formula & space group & system & functional & result \\
\hline
Cl6IrNaRb2 & I4/m, #87 & - & DFT-PBEsol & lowest optical phonon at the zone centre (negative if imaginary) 31.39 cm⁻¹; mean electronic relative permittivity 3.270; long-wavelength refractive index (mean over directions) 1.808 \\
InAl2NP2 & Imm2 & at 4 GPa & DFT-r2SCAN & lowest optical phonon at the zone centre (negative if imaginary) 129.4 cm⁻¹; mean lattice thermal conductivity at 300 K 34.04 W/(m K); mean lattice thermal conductivity at 300 K with a single isotope of each element 34.14 W/(m K) \\